DFT results

| crystal | case | method | remark | harmonic Gibbs free energy of adsorption at 10 Pa and 200 °C [eV] | harmonic Gibbs free energy of adsorption at 10 Pa and 300 °C [eV] | harmonic Gibbs free energy of adsorption at 10 Pa and 400 °C [eV] |
|---|---|---|---|---|---|---|
| Rh(C₂H₄)₂(acac)/Rh(100) adsorption system | acac: acetylacetonate | optB88-vdW//rev-vdW-DF2 | the same calculation in rev-vdW-DF2 missed its lab check on binding energies | -1.48 | -1.16 | -0.83 |